Simulation summary

PET-MAD-S 1.6 (machine-learned potential) predicts that Cu2CdPbS4 (space group I-42m) has a bulk elastic modulus of 67 GPa.

PET-MAD-S 1.6 (machine-learned potential) predicts that Hg2ZnSTe2 (space group Cm, #8) has a bulk elastic modulus of 47 GPa.

rVV10 predicts that ZrMoTe4 (space group Pmmn, #59) has a bulk elastic modulus of 37 GPa.

DFT-PBEsol predicts that Rb2Ra2SO2 (space group C2/m) has a bulk elastic modulus of 25 GPa.

PET-OMat-S (machine-learned potential) predicts that HfZrZnN (space group C2/m, #12) has a bulk elastic modulus of 126 GPa.

hybrid DFT (HSE06) gives Nb3Cr (space group P4/mmm, #123) a bulk elastic modulus of 189 GPa.

DFT-PBEsol predicts that MgCdSi2Sb4 (space group I-4, #82) has a bulk elastic modulus of 49 GPa.

DFT-PBEsol gives BaScAgTe3 (space group Cmcm, #63) a bulk elastic modulus of 43 GPa.

GFN1-xTB (tight binding) gives Sn4GeSi3 (space group R3m, #160) a bulk elastic modulus of 42 GPa.

PET-OMAD-S+D3(BJ) (machine-learned potential) gives Y2H2Te3Se (space group Pm) (remark: doubtful: it relaxed to a cell whose proportions differ from the given one's by over 8%) a bulk elastic modulus of 29 GPa.

PET-OMAD-S (machine-learned potential) predicts that HfZrB4 (space group P6/mmm) has a bulk elastic modulus of 222 GPa.

DFT-PBEsol predicts that Sr4N2HBr (space group R-3m, #166) has a bulk elastic modulus of 47 GPa.

N12 predicts that HfNbSn (space group I4/mmm, #139) has a bulk elastic modulus of 143 GPa.

DFT-PBEsol predicts that Hg2GeTe4 (space group I-4, #82) has a bulk elastic modulus of 32 GPa.

MACE-MPA-0 (machine-learned potential) gives SrMg2La (space group P4/mmm, #123) a bulk elastic modulus of 27 GPa.

hybrid DFT (HSE06) predicts that MgLuNO (space group Pmma, #51) has a bulk elastic modulus of 136 GPa.